Calculated properties

Q: What does r2SCAN meta-GGA give for ScAgGa6 in Cmmm?
A: The theoretical band gap is 0.00 eV.

Q: What does r2SCAN meta-GGA give for Sr₃Ni₄Si₄ in Immm, orthorhombic?
A: The theoretical band gap is 0.00 eV.

Q: What does r2SCAN+U give for BaCu₂(AsO₄)₂ in P-1, triclinic?
A: The theoretical band gap is 2.45 eV.

Q: What does r2SCAN meta-GGA give for NbCoAl₅ in P4/mmm, tetragonal?
A: The theoretical band gap is 0.00 eV.

Task: estimate the HSE06 hybrid DFT result for RbPrSeS in R3m, rhombohedral (remark: 4f levels left out).
Answer: theoretical band gap 2.81 eV

Q: What does HSE06 hybrid DFT give for C11H11N3O3 in P21?
A: The theoretical band gap is 2.56 eV.

Q: What does HSE06 hybrid DFT give for C₁₅H₈FNO₂ in P-1, triclinic?
A: The theoretical band gap is 3.20 eV.

Q: What does HSE06 hybrid DFT give for MgIrP in P2₁/c, monoclinic?
A: The theoretical band gap is 0.00 eV.

Task: estimate the HSE06 hybrid DFT result for KNa₂PuCl₆ in R3, rhombohedral.
Answer: theoretical band gap 3.77 eV

Q: What does r2SCAN meta-GGA give for Ta2V3Pt in P63/mmc?
A: The theoretical band gap is 0.00 eV.

Q: What does r2SCAN+U+rVV10 give for Mg₅FeCl₁₂ in C2/m, monoclinic?
A: The theoretical band gap is 3.14 eV.

Q: What does HSE06 hybrid DFT give for Ba₃CuSb₂O₉ in C2/m, monoclinic?
A: The theoretical band gap is 1.78 eV.